DFT results

We ran r²SCAN (our DFT code, on VASP's structure) on substitutional As on Si site 2 (2 Ge and 2 Si neighbors) in layer 3 of the a-Ti₀.₅₀(Si,Ge)0.50/Si₀.₅Ge₀.₅ interface (sample 12) and found that its segregation energy from the bulk is -0.65 eV and its shift of the electron barrier is -0.830 eV.
When Sb substituting for Si on the film side of the interface between Si and amorphous Ti₀.₃₃Si₀.₆₇ (sample 4, site 13, coordinated by 5 Ti and 4 Si) is calculated with r²SCAN (our DFT code, on VASP's structure, k points: 4), the segregation energy from the bulk is 0.72 eV and the shift of the electron barrier is -0.05 eV.
We ran HSE06 with spin–orbit coupling on P for Si in plane 3 (site 1, with 4 Si as neighbours) at a contact of amorphous Ti0.33Si0.67 on Si, sample 2 and found that its segregation energy from the bulk is -0.83 eV and its shift of the electron barrier is -0.624 eV.
We ran HSE06 with spin–orbit coupling on B for Si in plane 5 (site 1, with 4 Si as neighbours) at a contact of amorphous Ti0.50Si0.50 on Si, sample 1 and found that its segregation energy from the bulk is -0.81 eV and its shift of the electron barrier is 0.914 eV.
We ran r²SCAN (VASP, unrelaxed, k points: 2) on the gallium dopant replacing germanium at site 4 of atomic plane 4 (coordinated by 2 Ge and 2 Si) at the interface between Si₀.₅Ge₀.₅ and amorphous Ti₀.₅₀(Si,Ge)0.50, sample 1 and found that its segregation energy from the bulk is -0.36 eV and its shift of the electron barrier is 0.868 eV.
When As for Si in plane 2 (site 4, with 1 Ti and 4 Si as neighbours) at a contact of amorphous Ti0.50Si0.50 on Si, sample 15 is calculated with HSE06 with spin–orbit coupling, the segregation energy from the bulk is -0.57 eV and the shift of the electron barrier is -0.320 eV.
We ran r²SCAN (our DFT code, on VASP's structure, k points: 4) on the selenium dopant replacing germanium at site 3 of atomic plane 4 (coordinated by 1 Ge and 3 Si) at the interface between Si₀.₅Ge₀.₅ and amorphous Ti₀.₃₃(Si,Ge)0.67, sample 4 and found that its segregation energy from the bulk is -0.45 eV and its shift of the electron barrier is -0.313 eV.
When Ga substituting for Si on the film side of the interface between Si and amorphous Ti₀.₅₀Si₀.₅₀ (sample 3, site 1, coordinated by 4 Ti and 3 Si) is calculated with r²SCAN (VASP, relaxed), the segregation energy from the bulk is -0.86 eV, the shift of the electron barrier is 0.02 eV and the volume added by the dopant is 2.01 Å³.
We ran r²SCAN (our DFT code, on VASP's structure) on C substituting for Si on the film side of the interface between Si and amorphous Ti₀.₅₀Si₀.₅₀ (sample 18, site 12, coordinated by 8 Ti and 1 Si) and found that its segregation energy from the bulk is 0.49 eV and its shift of the electron barrier is -0.008 eV.
We ran r²SCAN (VASP, relaxed, k points: 4) on Si-site As at the junction of amorphous Co₀.₅₀Si₀.₅₀ with Si (sample no. 2, layer 1, site no. 1, local environment: 1 Co, 3 Si) and found that its segregation energy from the bulk is -0.82 eV, its shift of the electron barrier is -0.200 eV and its volume added by the dopant is 3.72 Å³.
When Si-site Al at the junction of amorphous Ti₀.₅₀Si₀.₅₀ with Si (sample no. 6, layer 1, site no. 3, local environment: 4 Ti, 2 Si) is calculated with HSE06 with spin–orbit coupling, the segregation energy from the bulk is -1.14 eV and the shift of the electron barrier is 0.097 eV.
When S for Si in the film (site 1, with 4 Ti and 1 Si as neighbours) at a contact of amorphous Ti0.50Si0.50 on Si, sample 1 is calculated with HSE06 (VASP, unrelaxed, k points: 2), the segregation energy from the bulk is -2.22 eV and the shift of the electron barrier is -0.035 eV.
We ran HSE06 with spin–orbit coupling on As for Si in plane 3 (site 1, with 4 Si as neighbours) at a contact of amorphous Pt0.50Si0.50 on Si, sample 3 and found that its segregation energy from the bulk is -1.14 eV and its shift of the electron barrier is -0.701 eV.
When substitutional Sb on Ge site 6 of plane 4, with 2 Ge and 2 Si nearest neighbors, in wide sample 6 of an amorphous Ti₀.₅₀(Si,Ge)0.50 contact to Si₀.₅Ge₀.₅ is calculated with r²SCAN (VASP, relaxed), the segregation energy from the bulk is -0.69 eV, the shift of the electron barrier is -0.441 eV and the volume added by the dopant is 7.79 Å³.
When B_Ge on the film side of the a-Ti₀.₅₀(Si,Ge)0.50/Si₀.₅Ge₀.₅ contact (sample 13, site 3, neighbors: 5 Ti + 1 Ge + 1 Si) is calculated with HSE06 (VASP, unrelaxed, k points: 2), the segregation energy from the bulk is -0.57 eV and the shift of the electron barrier is 0.086 eV.
When Si-site Ga at the junction of amorphous Co₀.₅₀Si₀.₅₀ with Si (sample no. 1, layer 1, site no. 2, local environment: 3 Co, 4 Si) is calculated with r²SCAN (VASP, relaxed, k points: 4), the segregation energy from the bulk is -0.62 eV, the shift of the electron barrier is 0.000 eV and the volume added by the dopant is 1.30 Å³.
We ran HSE06 (VASP, unrelaxed, k points: 2, spin orbit: False) on substitutional Sn on Ge site 3, coordinated by 1 Ti, 2 Ge and 1 Si, in atomic layer 1 of the Si₀.₅Ge₀.₅/amorphous Ti₀.₃₃(Si,Ge)0.67 interface (sample 2) and found that its segregation energy from the bulk is -0.53 eV and its shift of the electron barrier is -0.003 eV.
We ran r²SCAN (VASP, unrelaxed, cells: 4) on a-Ni₀.₅₀Si₀.₅₀/Si (contact sample 2, dopant: P_Si, plane 2, site 2, NN: 4 Si) and found that its segregation energy from the bulk is -0.72 eV and its shift of the electron barrier is -0.506 eV.
When Si-site Sn at the junction of amorphous Ti₀.₆₂Si₀.₃₈ with Si (sample no. 2, layer 1, site no. 1, local environment: 2 Ti, 5 Si) is calculated with HSE06 (VASP, unrelaxed, k points: 2, spin orbit: False), the segregation energy from the bulk is 0.34 eV and the shift of the electron barrier is -0.025 eV.
We ran r²SCAN (our DFT code, on VASP's structure, k points: 4) on Se for Si in plane 1 (site 1, with 4 Si as neighbours) at a contact of amorphous Ni0.50Si0.50 on Si, sample 3 and found that its segregation energy from the bulk is -1.58 eV and its shift of the electron barrier is -0.590 eV.
When Si-site In at the junction of amorphous Ti₀.₅₀Si₀.₅₀ with Si (sample no. 11, layer 1, site no. 1, local environment: 3 Ti, 3 Si) is calculated with r²SCAN (our DFT code, unrelaxed, spin orbit: False), the segregation energy from the bulk is -1.27 eV and the shift of the electron barrier is 0.021 eV.
When a-Pt₀.₅₀Si₀.₅₀/Si (contact sample 4, dopant: Sb_Si, plane 2, site 1, NN: 4 Si) is calculated with HSE06 with spin–orbit coupling, the segregation energy from the bulk is -1.14 eV and the shift of the electron barrier is -0.407 eV.
We ran r²SCAN (VASP, unrelaxed) on the phosphorus dopant replacing germanium at site 3 of atomic plane 2 (coordinated by 1 Ge and 3 Si) at the interface between Si₀.₅Ge₀.₅ and amorphous Ti₀.₃₃(Si,Ge)0.67, sample 3 and found that its segregation energy from the bulk is -0.63 eV and its shift of the electron barrier is -0.620 eV.
We ran HSE06 with spin–orbit coupling on P for Si in plane 3 (site 3, with 4 Si as neighbours) at a contact of amorphous Co0.50Si0.50 on Si, sample 2 and found that its segregation energy from the bulk is -0.81 eV and its shift of the electron barrier is -0.750 eV.
We ran HSE06 with spin–orbit coupling on Si-site B at the junction of amorphous Ni₀.₅₀Si₀.₅₀ with Si (sample no. 4, layer 1, site no. 3, local environment: 2 Ni, 3 Si) and found that its segregation energy from the bulk is 0.22 eV and its shift of the electron barrier is 0.194 eV.
When C for Ge in the film (site 3, with 5 Ti, 1 Ge and 1 Si as neighbours) at a contact of amorphous Ti0.50(Si,Ge)0.50 on Si0.5Ge0.5, sample 13 is calculated with HSE06 (VASP, unrelaxed, k points: 2), the segregation energy from the bulk is -0.08 eV and the shift of the electron barrier is -0.037 eV.
When P substituting for Ge on the film side of the interface between Ge and amorphous Ti₀.₅₀Ge₀.₅₀ (sample 1, site 3, coordinated by 5 Ti and 2 Ge) is calculated with r²SCAN (VASP, unrelaxed), the segregation energy from the bulk is -1.02 eV and the shift of the electron barrier is -0.053 eV.